| Compound | Symmetry | System | Theory | Remark | Result |
|---|---|---|---|---|---|
| a-SiO2 slab with 4.1 surface OH per nm² | - | MoCl5 adsorbed on a full inhibitor layer of HCOOH (bound by HCOOH + OH* → CHO2* + H2O; 4.1 per nm²), in-plane cell area 1.45 nm² | transition-state theory on optB88-vdW//r2SCAN+rVV10 | not checked against measurements; one patch of a glass that a learned potential made; the slab has a lower form; with estimated vibrations | activation energy of non-dissociative desorption at 400 °C (Arrhenius) 0.97 eV; log10(k_des/s⁻¹) for molecular desorption at 250 °C 8.2; log10(k_des/s⁻¹) for molecular desorption at 400 °C 10.3; log10(k_des/s⁻¹) for molecular desorption at 550 °C 11.6 |
| reaction Rh(acac)(cod)* → Rh(cod)* + acac* on Rh(111) precovered with 10.2 H per nm² | - | 1.57 nm² cell, acac: acetylacetonate, cod: 1,5-cyclooctadiene | rev-vdW-DF2 | this method missed its lab check on clean surfaces' barriers; DFT didn't follow the whole path | forward activation barrier from the adsorbed reactant 0.37 eV |
| non-crystalline InGaZnO4 formed by cooling at 3 kelvin per picosecond | - | In atom (neighbours O at 2.11, 2.12, 2.18 and 2.47 Å; H at 1.76 Å; nearest metal Zn at 3.30 Å; 1.76 Å from the defect) at an O vacancy holding two H (charge 0; as two H on metals; the missing O was bonded to 1 In, 1 Ga and 2 Zn; nearest metals Ga at 1.9 Å, Zn at 2.2 Å, In at 2.4 Å, Zn at 2.5 Å and Ga at 3.5 Å) | DFT-r2SCAN | such values missed their lab check, which had only other elements; a learned potential made the glass | ¹¹⁵In quadrupole coupling C_Q (eQV_zz/h) 401 MHz; quadrupolar asymmetry parameter ηQ 0.25 |
| F on O's site in amorphous In-Ga-Zn oxide (In:Ga:Zn = 2:1:3) | - | at an O site originally bonded to Ga at 1.84 Å, Zn at 2.00 Å, Ga at 2.15 Å, In at 2.18 Å | DD-PBE0 | a learned potential made the glass; not checked against measurements; one site in one model | (−/+) thermodynamic transition level below the conduction band edge -0.19 eV |
| gaseous Si(NMe2)(OMe)2⁻ | - | singlet, anion of: (dimethylamido)dimethoxosilicon | ωB97X-D3(BJ) | - | stockholder (Hirshfeld) charge on Si 0.02 e; Hirshfeld charge on the NMe2 ligand -0.35 e; min. Hirshfeld charge, single OCH3 ligand -0.34 e; maximum Hirshfeld group charge q(OMe) of an individual methoxo ligand -0.33 e |
| a-Al2O3 slab with 7.2 surface OH per nm² | - | reaction O-H* + Ru(EtCp)2 → O-Ru(EtCp)* + EtCpH (Ru(EtCp)2 = bis(ethylcyclopentadienyl)ruthenium) at a full inhibitor layer of acetic acid (bound by AcOH + OH* → C2H3O2* + H2O; 5.4 per nm²), less one molecule per cell,, in-plane cell area 1.11 nm² | HSE06-D3(BJ)//r2SCAN+rVV10 | not checked against measurements; one patch of a glass that a learned potential made; the reference layer relaxed to a lower form; the slab has a lower form | reaction energy to the adsorbed products, relative to the separated reactants 1.29 eV; ΔE_rxn (separated reactants → separated products) 1.85 eV |
| amorphous In-Zn-O with In:Zn = 2:1 | - | In atom (bonded to 5 O at 2.13 to 2.20 Å), quenched structure 1, no defects | LAK on r2SCAN geometries | such values missed their lab check, which had only other elements; a learned potential made the glass | ¹¹⁵In quadrupole coupling C_Q (eQV_zz/h) 258 MHz |
| W | Im-3m | step along [1-10] on the (110) surface, unreconstructed, one layer high, from the vicinal (3 3 -2) surface with terraces 4.7 Å wide | r2SCAN+rVV10 on rescaled PBEsol geometries | such dipoles came out smaller than the few measured ones | step-edge dipole p_step per unit cell along the step (positive if the work function drops) 0.387 D |